When the Σ3(112) grain boundary of cobalt with solute N in interstice 1 is calculated with r²SCAN, the excess volume per unit area is 0.398 Å and the specific grain boundary resistance is 1.013 fΩ m².
When a substitutional gallium dopant at the amorphous-Ti0.50Si0.50-on-Si contact (wide sample 9, atomic layer 1, Si site 5, neighbouring atoms: 2 Ti and 3 Si) is calculated with HSE06 + spin-orbit coupling, the energy of segregation from the bulk is -1.48 eV and the shift in the Schottky barrier for electrons is 0.042 eV.
When the reaction in which Ga(OH) inserts into the bond between H3Si and bromine is calculated with CCSD(T) at the basis limit, the binding energy of the pre-reaction complex is 14.16 kJ mol⁻¹, the activation barrier for insertion is 88.47 kJ mol⁻¹ and the energy of reaction is -60.41 kJ mol⁻¹.
We ran HSE06 (VASP, on relaxed structures, arrangements: 3) on Ga hopping along Si⁰-Si²⁺-O at a Si(001)/SiO2 interface, model A (entry 47: Si-Si 2.36 Å, Si-O-Si 147°) and found that its reaction energy of the hop is 1.40 eV.
We ran a tunnelling model on HSE06 + spin-orbit coupling on an amorphous Ti0.62(Si,Ge)0.38 contact to Si0.5Ge0.5 with S replacing Ge at film site 6 (neighbors: 7 Ti + 2 Si, sample 4) and found that its log10 of the specific contact resistivity in Ω·cm² is -8.69.
When O on Ru(0001) exposed to 30 L O2 at 400 K is calculated with kinetic Monte Carlo on BEEF-vdW (VASP), the θ_O is 0.72 ML.
We ran r²SCAN on B_Ge at film site 5 of the a-Ti0.50(Si,Ge)0.50/Si0.5Ge0.5 contact (wide sample 9, neighbors: 2 Ti, 2 Ge, 2 Si) and found that its dopant-induced volume change is -11.9 Å3, its residual energy after dopant removal is 0.0012 eV and its magnitude of the volume change remaining once the dopant is removed is 0.022 Å3.
We ran the mean of r2SCAN and BEEF-vdW on oxygen on -2%-strained Pt_ML/Ir(111) and found that its O chemisorption energy at 1/4 ML is -0.50 eV, its adsorption energy E_ads of the O added between 1/4 and 1/2 ML is 0.21 eV, its ΔΦ at 1/4 ML is 0.38 eV, its O–surface stretching frequency at 1/4 ML is 470 cm^-1 and its energy to exchange the top two layers with adsorbed oxygen is -0.12 eV per atom.
We ran r²SCAN on the F-doped Rh Σ9(221) grain boundary (F replacing Rh at the open site) and found that its average segregation energy per defect is -2.13 eV, its specific grain-boundary energy is -0.4 J/m2 and its excess volume per unit area is 0.757 Å.
We ran HSE on P hopping along Si⁰-Si³⁺-O at a rough Si(001)/SiO2 interface (entry 2: Si-Si 2.27 Å, Si-O-Si 124°) and found that its defect formation energy relative to the atom in c-Si is 2.96 eV, its reaction energy of the hop is 2.09 eV and its activation energy for migration is 2.27 eV.
When substitutional P on Si site 4 of plane 5, with 4 Si nearest neighbors, in sample 14 of an amorphous Ti0.50Si0.50 contact to Si is calculated with HSE06 + spin-orbit coupling, the energy of segregation from the bulk is -0.17 eV and the shift in the Schottky barrier for electrons is -0.750 eV.
When O-covered Fe(110) is calculated with r2SCAN (VASP), the O chemisorption energy at 1/4 ML is -3.61 eV and the O–surface stretching frequency at 1/4 ML is 491 cm^-1.
When a Σ5(310) grain boundary in Ir with Si in hole 1 is calculated with r2SCAN (our DFT code, on a learned potential's structure, coarse mesh), the average segregation energy per defect is -1.19 eV.
When O/Ni(111) (ε = +1.5%) is calculated with BEEF-vdW (VASP), the O chemisorption energy at 1/4 ML is -2.23 eV and the ΔΦ at 1/4 ML is 0.80 eV.
When the Ru (11-24) grain boundary with C at interstitial site 2 is calculated with r2SCAN (our DFT code, on a learned potential's structure, grain ang: 14, mesh ang: 32, relaxed ang: 10), the average segregation energy per defect is -1.33 eV.
When oxygen on +3%-strained Cu_ML/Ru(0001) is calculated with BEEF-vdW (VASP), the O chemisorption energy at 1/4 ML is -1.75 eV, the adsorption energy E_ads of the O added between 1/4 and 1/2 ML is -0.74 eV and the adsorption energy of oxygen on increasing the coverage from 1/2 to 1 ML is 0.47 eV.
We ran r2SCAN (our DFT code, on VASP's structure, spin orbit: False) on substitutional P on Si site 4 of plane 2, with 4 Si nearest neighbors, in sample 2 of an amorphous Pt0.50Si0.50 contact to Si and found that its energy of segregation from the bulk is -0.93 eV and its shift in the Schottky barrier for electrons is -0.404 eV.
When the C-decorated Σ9(221) GB of Cu (interstitial position 3) is calculated with r2SCAN (VASP, on a learned potential's structure, cutoff ev: 450, mesh ang: 32), the average segregation energy per defect is -0.36 eV.
When the Cu Σ5(210) grain boundary with O at interstitial site 1 is calculated with r²SCAN, the average segregation energy per defect is -1.05 eV and the excess volume per unit area is 0.703 Å.
We ran HSE06 (our DFT code, unrelaxed) on an amorphous Ti0.33(Si,Ge)0.67 contact to Si0.5Ge0.5 with As replacing Ge at film site 3 (neighbors: 4 Ti + 2 Si, sample 3) and found that its energy of segregation from the bulk is -1.16 eV and its shift in the Schottky barrier for electrons is -0.159 eV.
When O/Nb(110) (ε = -2%) is calculated with HSE06 (our DFT code, free layers: 2, k points: 12, layers: 4), the O chemisorption energy at 1/4 ML is -4.74 eV and the ΔΦ at 1/4 ML is -0.19 eV.
We ran RPA (VASP, free layers: 2, layers: 4) on O on the Pd(111)-supported Al monolayer with an interlayer of Os and found that its adsorption energy of oxygen on increasing the coverage from 1/2 to 1 ML is -5.36 eV.
When a Σ17(410) grain boundary in Cu with S in hole 1 and O for its roomy atom is calculated with r2SCAN (our DFT code, on a learned potential's structure, mesh ang: 32), the average segregation energy per defect is -0.96 eV and the specific grain-boundary energy is -0.17 J/m2.
When an O adlayer on a monolayer Ru film on the Rh(111) substrate is calculated with the mean of r2SCAN and BEEF-vdW, the O chemisorption energy at 1/4 ML is -2.85 eV, the adsorption energy E_ads of the O added between 1/4 and 1/2 ML is -2.35 eV, the adsorption energy of oxygen on increasing the coverage from 1/2 to 1 ML is -1.73 eV, the ΔΦ at 1/4 ML is 0.20 eV, the O–surface stretching frequency at 1/4 ML is 487 cm^-1 and the energy to exchange the top two layers with adsorbed oxygen is 0.11 eV per atom.